Task: estimate the r2SCAN molecular dynamics result for a recoiling O atom in Si2N2O (sinoite structure, axes c < b < a, bonded to 2 Si, 200-atom cell at 0 K, kicked about 3° off [010], 74° from pointing at a bonded neighbour, on a line that passes 1.6 Å from the Si atom 0.4 Å ahead, one trajectory after a recoil of 18.8 eV).
Answer: kinetic energy of the struck atom (at 312.31 fs) 0.29 eV